Computed values

formula, case, functional, remark, result
amorphous 1:2:1 indium-gallium-zinc oxide, "O atom (bonded to 1 In, 2 Ga and 1 Zn; 3.15 Å from the defect) at an O vacancy holding two H (charge +2; as one H on metal and a hydroxyl; the missing O was bonded to 1 Ga and 3 Zn; nearest metals Zn at 1.8 Å, Zn at 1.9 Å, Zn at 2.1 Å, Ga at 2.4 Å and In at 3.4 Å)", r²SCAN, such values missed their lab check; a learned potential made the glass, quadrupole coupling C_Q of ¹⁷O 1.43 MHz; field-gradient asymmetry η 0.12
amorphous In-Ga oxide (In:Ga = 3:1), "O atom (bonded to 1 In and 2 Ga; 3.73 Å from the defect) at interstitial H (charge -1; as a hydroxyl; nearest metals In at 2.6 Å, In at 2.6 Å, In at 2.7 Å, Ga at 2.8 Å and Ga at 2.9 Å)", r²SCAN, "such values missed their lab check; a learned potential made the glass; it may ionize in a larger cell; metals trap two of the electrons, and in HSE06 such forms are almost never as stable as charge +1", quadrupole coupling C_Q of ¹⁷O 5.98 MHz; field-gradient asymmetry η 0.57
underdense amorphous InGaZnO4 of density 5.53 g/cm³, "O atom (of a hydroxyl; neighbours Ga at 1.91 Å (which has 4 O), Zn at 2.01 Å (4 O), In at 2.41 Å (6 O); H at 0.996 Å; 1.0 Å from the defect) at interstitial H (charge +1; as a hydroxyl; nearest metals Zn at 2.4 Å, Ga at 2.5 Å, Ga at 2.5 Å, In at 2.6 Å and In at 3.0 Å)", r²SCAN, such values missed their lab check; a learned potential made the glass, quadrupole coupling C_Q of ¹⁷O -5.11 MHz; field-gradient asymmetry η 0.72
amorphous 2:1:1 indium-gallium-zinc oxide, "O atom (bonded to 2 In and 1 Zn; 3.82 Å from the defect) at an O vacancy holding one H (charge +1; as H on metal; the missing O was bonded to 2 In, 1 Ga and 1 Zn; nearest metals In at 2.1 Å, Zn at 2.2 Å, In at 2.2 Å, Ga at 2.5 Å and Zn at 3.0 Å)", LAK on r2SCAN geometries, such values missed their lab check; a learned potential made the glass, quadrupole coupling C_Q of ¹⁷O 4.70 MHz
amorphous 1:4:1 indium-gallium-zinc oxide, "O atom (bonded to 4 Ga; 2.89 Å from the defect) at an O vacancy holding one H (charge +1; as H on metal; the missing O was bonded to 3 Ga; nearest metals Ga at 1.8 Å, Ga at 2.3 Å, Ga at 2.8 Å, Ga at 3.0 Å and Ga at 3.1 Å)", r²SCAN, such values missed their lab check; a learned potential made the glass, quadrupole coupling C_Q of ¹⁷O 2.77 MHz; field-gradient asymmetry η 0.66
amorphous 2:2:1 indium-gallium-zinc oxide, "O atom (bonded to 1 In and 2 Ga at 1.85 to 2.42 Å), defect-free, quenched sample 8", r²SCAN, such values missed their lab check; a learned potential made the glass, quadrupole coupling C_Q of ¹⁷O 3.40 MHz; field-gradient asymmetry η 0.39
amorphous gallium-zinc oxide (1:2 Ga:Zn), "O atom (bonded to 1 Ga and 2 Zn; 2.59 Å from the defect) at an O vacancy (charge +2; the missing O was bonded to 1 Ga and 2 Zn; nearest metals Zn at 2.1 Å, Ga at 2.5 Å, Zn at 2.5 Å, Ga at 2.6 Å and Ga at 3.7 Å)", HSE06 on r2SCAN geometries, such values missed their lab check; a learned potential made the glass, quadrupole coupling C_Q of ¹⁷O 4.43 MHz
amorphous 1:3:2 indium-gallium-zinc oxide, "O atom (bonded to 2 Ga and 1 Zn; 2.34 Å from the defect) at an O vacancy (charge +2; the missing O was bonded to 3 Ga; nearest metals Ga at 2.3 Å, Ga at 2.6 Å, Ga at 2.8 Å, Ga at 2.8 Å and Zn at 2.9 Å)", LAK on r2SCAN geometries, such values missed their lab check; a learned potential made the glass, quadrupole coupling C_Q of ¹⁷O 5.34 MHz
amorphous 5:1:6 indium-gallium-zinc oxide, "O atom (bonded to 2 In and 2 Zn at 2.01 to 2.17 Å), defect-free, quenched sample 1", r2SCAN with semicore states, such values missed their lab check; a learned potential made the glass, quadrupole coupling C_Q of ¹⁷O 2.82 MHz
amorphous indium-zinc oxide (1:1 In:Zn), "O atom (bonded to 3 In and 1 Zn at 2.14 to 2.41 Å), defect-free, quenched sample 3", LAK on r2SCAN geometries, such values missed their lab check; a learned potential made the glass, quadrupole coupling C_Q of ¹⁷O 3.57 MHz
amorphous In-Zn oxide (In:Zn = 2:1), "O atom (bonded to 3 In and 1 Zn; 3.64 Å from the defect) at interstitial H (charge -1; as a hydroxyl; nearest metals Zn at 2.6 Å, In at 2.7 Å, In at 2.8 Å, Zn at 2.9 Å and In at 3.1 Å)", r²SCAN, "such values missed their lab check; a learned potential made the glass; it may ionize in a larger cell; metals trap two of the electrons, and in HSE06 such forms are almost never as stable as charge +1; the sign means little, as η is near 1", quadrupole coupling C_Q of ¹⁷O -2.25 MHz; field-gradient asymmetry η 0.92
amorphous indium-zinc oxide (5:1 In:Zn), "O atom (bonded to 3 In and 1 Zn; 3.84 Å from the defect) at interstitial H (charge -1; as a hydroxyl; nearest metals Zn at 2.5 Å, In at 2.6 Å, In at 2.8 Å, In at 2.9 Å and In at 2.9 Å)", HSE06 on r2SCAN geometries, "such values missed their lab check; a learned potential made the glass; it may ionize in a larger cell; metals trap two of the electrons, and in HSE06 such forms are almost never as stable as charge +1; includes a lasting rearrangement of the glass", quadrupole coupling C_Q of ¹⁷O -1.88 MHz
amorphous 3:1:2 indium-gallium-zinc oxide, "O atom (bonded to 2 In and 2 Zn at 2.02 to 2.25 Å), defect-free, quenched sample 6", LAK on r2SCAN geometries, such values missed their lab check; a learned potential made the glass, quadrupole coupling C_Q of ¹⁷O -2.73 MHz
amorphous In-Ga oxide (In:Ga = 1:1), "O atom (bonded to 1 In and 2 Ga; 3.03 Å from the defect) at interstitial H (charge -1; as H on metal; nearest metals Ga at 1.7 Å, In at 2.0 Å, Ga at 2.7 Å, In at 3.3 Å and In at 3.3 Å)", r²SCAN, such values missed their lab check; a learned potential made the glass; usually not the lowest form at this charge, quadrupole coupling C_Q of ¹⁷O 5.60 MHz; field-gradient asymmetry η 0.31
amorphous 1:3:6 indium-gallium-zinc oxide, "O atom (bonded to 1 In and 2 Ga; 3.55 Å from the defect) at interstitial H (charge -1; as a hydroxyl; nearest metals Zn at 2.4 Å, Zn at 2.5 Å, Ga at 2.8 Å, Ga at 2.9 Å and Zn at 2.9 Å)", HSE06 on r2SCAN geometries, "such values missed their lab check; a learned potential made the glass; it may ionize in a larger cell; metals trap two of the electrons, and in HSE06 such forms are almost never as stable as charge +1", quadrupole coupling C_Q of ¹⁷O 6.49 MHz
Ga2O3 with an amorphous structure, "O atom (bonded to 3 Ga; to 4 Ga without the defect; 2.93 Å from the defect) at an O vacancy (charge +2; the missing O was bonded to 3 Ga; nearest metals Ga at 2.4 Å, Ga at 2.4 Å, Ga at 3.0 Å, Ga at 3.2 Å and Ga at 3.5 Å)", HSE06 on r2SCAN geometries, such values missed their lab check; a learned potential made the glass; includes a lasting rearrangement of the glass, quadrupole coupling C_Q of ¹⁷O -3.74 MHz